{"formula": "HgZrS3", "sg": "R-3c", "xc": "MACE-MPA-0 (machine-learned potential)", "bulk modulus B0 [GPa]": 73}
{"formula": "Al4P3N", "sg": "P-43m", "xc": "GGA-PBEsol", "bulk modulus B0 [GPa]": 104}
{"formula": "Hf2TiSi3O12", "sg": "P2", "xc": "MACE-MPA-0 (machine-learned potential)", "bulk modulus B0 [GPa]": 64}
{"formula": "TaRu2Al", "sg": "P4/mmm", "xc": "GGA-PBE", "bulk modulus B0 [GPa]": 229}
{"formula": "Cu4Mn2SnPtS8", "sg": "Amm2", "xc": "MACE-MPA-0 (machine-learned potential)", "bulk modulus B0 [GPa]": 69}
{"formula": "BaCuCoAs2", "sg": "I-4m2", "xc": "PET-OMat-S (machine-learned potential)", "bulk modulus B0 [GPa]": 58}
{"formula": "Sn3PbSe2S2", "sg": "P4/mmm", "xc": "PET-OMat-S (machine-learned potential)", "bulk modulus B0 [GPa]": 48}
{"formula": "In3SbP2", "sg": "I-4m2", "xc": "GGA-PBE", "bulk modulus B0 [GPa]": 50}
{"formula": "CsTlTiF6", "sg": "P3m1", "xc": "DFT-LDA", "bulk modulus B0 [GPa]": 39}
{"formula": "Al3As2Sb", "sg": "Imm2", "xc": "GGA-PBEsol", "bulk modulus B0 [GPa]": 65}
{"formula": "In2Ga3P5", "sg": "Imm2", "xc": "GGA-PBE", "bulk modulus B0 [GPa]": 68}
{"formula": "KRbSr2Cl6", "sg": "Cmmm", "xc": "PET-MAD-S 1.6 (machine-learned potential)", "bulk modulus B0 [GPa]": 23}
{"formula": "Mg3Se2S", "sg": "Cmc21", "xc": "GGA-PBEsol", "bulk modulus B0 [GPa]": 51}
{"formula": "Pd4SeS7", "sg": "R3", "xc": "SevenNet-0 (machine-learned potential)", "bulk modulus B0 [GPa]": 93}
{"formula": "MgCdZn2O4", "sg": "Amm2", "xc": "GGA-PBE", "bulk modulus B0 [GPa]": 104}
{"formula": "MgCdZnCuO4", "sg": "Pm", "xc": "SevenNet-l3i5 (machine-learned potential)", "bulk modulus B0 [GPa]": 102}
{"formula": "HfTiSi4", "sg": "Amm2", "xc": "PET-OMAD-S (machine-learned potential)", "bulk modulus B0 [GPa]": 133}
{"formula": "BaCaSn2O6", "sg": "Fm-3m", "xc": "r2SCAN+D3(BJ)", "bulk modulus B0 [GPa]": 173}
{"formula": "Zr4CuHg", "sg": "P4/mmm", "xc": "SevenNet-l3i5 (machine-learned potential)", "bulk modulus B0 [GPa]": 94}
{"formula": "RuCoSi2", "sg": "P4/mmm", "xc": "SevenNet-0 (machine-learned potential)", "bulk modulus B0 [GPa]": 206}
{"formula": "Al3GaN4", "sg": "Pm", "xc": "GGA-PBE", "bulk modulus B0 [GPa]": 189}
{"formula": "Li3Ag", "sg": "Fm-3m", "xc": "r²SCAN", "bulk modulus B0 [GPa]": 27}
{"formula": "PbMg2IBr5", "sg": "Pm", "xc": "PET-OMat-S+D3(BJ) (machine-learned potential)", "bulk modulus B0 [GPa]": 18}
{"formula": "Sn2GeSi2", "sg": "Imm2", "xc": "GGA-PBEsol", "bulk modulus B0 [GPa]": 61}